DFT results

DFT-PBEsol predicts that PbBi2SrO6 [R3, rhombohedral] has a volume of 16.1 Å³/atom. SevenNet-l3i5 (machine-learned potential) gives V4CrCo3 [P4/mmm] (+2% biaxial strain in the (001) plane) a volume of 12.1 Å³/atom.